DFT results

At the GW (G₀W₀@HSE06) level, In3GaAlN5 [R3m] (+3% biaxial strain in the (10-10) plane, other dimensions held) shows a theoretical smallest valence-to-conduction band gap at the same k-point of 0.868 eV.
At the r²SCAN level, TaRb<sub>2</sub>CsSe<sub>4</sub> [I-42m, #121] (on the lattice of CsRb2TaPo4) shows a theoretical smallest valence-to-conduction band gap at the same k-point of 2.494 eV.
According to GGA-PBEsol, Ge<sub>7</sub>Si<sub>3</sub> [R3m, #160] (+1.6% biaxial strain in the (11-20) plane) (remark: doubtful: the gap is so narrow that the bands may be crossed or inverted) has a theoretical smallest valence-to-conduction band gap at the same k-point of 0.317 eV.
According to r²SCAN, GaSiO3 [P-31m] (+0.75% shear strain between [0001] and [11-20]) has a theoretical smallest valence-to-conduction band gap at the same k-point of 4.580 eV.
Experiment gives Mg3N2 (anti-bixbyite, Ia-3) a band gap of 2.8 eV. According to LDA, Mg3N2 [P63/mmc] has a theoretical smallest valence-to-conduction band gap at the same k-point of 1.579 eV.
According to DSH, Li<sub>5</sub>KH<sub>4</sub>At<sub>2</sub> [C222, #21] has a theoretical smallest valence-to-conduction band gap at the same k-point of 5.286 eV.
According to HSE, BiCaSrBr [R3m, #160] has a theoretical smallest valence-to-conduction band gap at the same k-point of 1.148 eV and a hole eff. mass (directional harmonic avg.) of 0.374 m_e.
In experiments on La2O3 (C-form, Ia-3), the optical gap is 5.6 eV (film, onset of strong absorption, UV absorption edge). At the DD-RSH-CAM level, hexagonal La<sub>2</sub>O<sub>3</sub> (-1.5% uniaxial strain along [11-20]) shows a theoretical smallest valence-to-conduction band gap at the same k-point of 6.634 eV.